Calculated properties

| Crystal | Symmetry | Theory | Mixing enthalpy with respect to Pna21 MgGeN2 and Pna21 MgSnN2 [meV/atom] |
|---|---|---|---|
| Mg4SnGe3N8 | P1 | DFT-HSE06 | 11.21 |